Simulation summary

Task: estimate the AM05 result for Cs3SO4H [P-43m].
Answer: minimum optical phonon frequency ω<sub>min</sub> at the Γ point (imaginary modes negative) 24.76 cm⁻¹

Q: What does r2SCAN+D3(BJ) give for rhombohedral ZrTeHBr [R3m]?
A: The minimum optical phonon frequency ω<sub>min</sub> at the Γ point (imaginary modes negative) is 107.5 cm⁻¹.

Task: estimate the r2SCAN result for B2 RhAl [Pm-3m] (+2% uniaxial strain along [110], other dimensions held).
Answer: minimum optical phonon frequency ω<sub>min</sub> at the Γ point (imaginary modes negative) 262.9 cm⁻¹

Q: What does SevenNet-0 (machine-learned potential) give for hexagonal MoZnN<sub>2</sub> [P6<sub>3</sub>/mmc]?
A: The minimum optical phonon frequency ω<sub>min</sub> at the Γ point (imaginary modes negative) is 88.59 cm⁻¹.

Q: What does PBEsol give for orthorhombic W<sub>5</sub>Ti<sub>3</sub> [Cmmm]?
A: The minimum optical phonon frequency ω<sub>min</sub> at the Γ point (imaginary modes negative) is 112.1 cm⁻¹, the electron-phonon interaction constant lambda is 0.756 and the mean free path l<sub>e</sub> of conduction electrons at room temperature is 3.699 nm.

Q: What does PBEsol give for tetragonal TlZnCsF<sub>4</sub> [I4mm] (uniaxial [001] strain of +3%, laterally clamped)?
A: The minimum optical phonon frequency ω<sub>min</sub> at the Γ point (imaginary modes negative) is 29.12 cm⁻¹, the mean electronic dielectric constant ε<sub>∞</sub> is 2.901, the long-wavelength index of refraction (isotropic average) is 1.703 and the linear birefringence (e-ray index minus o-ray index) is -0.056.

Task: estimate the GFN1-xTB (tight binding) result for Ga5P4Sb [Cm].
Answer: minimum optical phonon frequency ω<sub>min</sub> at the Γ point (imaginary modes negative) 43.33 cm⁻¹

Task: estimate the r2SCAN result for tetragonal ZnAu<sub>2</sub>SiO<sub>4</sub> [I-4] (lattice fixed to that of Ag<sub>2</sub>ZnSiO<sub>4</sub>).
Answer: minimum optical phonon frequency ω<sub>min</sub> at the Γ point (imaginary modes negative) -115.1 cm⁻¹